LDA run on Zr4AlN3 (Pm-3m, no. 221) finished: volume per atom = 13.4 Å^3/atom
r2SCAN run on Ti2HgI2Br2 (C2/m, no. 12) finished: volume per atom = 31.0 Å^3/atom
HSE06 run on ScIn2AlO6 (C2/m) finished: volume per atom = 11.0 Å^3/atom
r2SCAN+SOC run on PtAg3 (Pm-3m, no. 221), +1% uniaxial strain along [111] finished: volume per atom = 16.6 Å^3/atom
HSE06+D3(BJ) run on HfTiS2Se2 (P1, no. 1) finished: volume per atom = 20.6 Å^3/atom
PBEsol run on Cd2MgS2Te (Imm2) finished: volume per atom = 27.0 Å^3/atom
MS-B86bl run on Na2ScSbTe4 (P2/m) finished: volume per atom = 31.1 Å^3/atom
optB86b-vdW run on Ir4Cu3 (R3, no. 146), at 10 GPa finished: volume per atom = 12.9 Å^3/atom
r2SCAN-L run on LaY2NC2 (P-3m1, no. 164), -1% biaxial strain in the (0001) plane finished: volume per atom = 16.8 Å^3/atom
PBEsol run on Nb3CuN (Pm-3m, no. 221) finished: volume per atom = 14.5 Å^3/atom
HSE06 run on Ag2GaBO4 (I-4, no. 82) finished: volume per atom = 11.3 Å^3/atom
HISS run on TaRu3In2 (P4/mmm) finished: volume per atom = 15.9 Å^3/atom
HSE06 run on Nb6PtGa (Pm-3) finished: volume per atom = 17.1 Å^3/atom
r2SCAN run on ordered Si0.5Sn0.5 (Pmma, no. 51), at 4 GPa finished: volume per atom = 25.5 Å^3/atom
PBEsol run on V3Mo5 (P4/mmm), at 16 GPa finished: volume per atom = 13.6 Å^3/atom
PBEsol run on Hg3Al3S3IBr2 (P31m, no. 157) finished: volume per atom = 27.7 Å^3/atom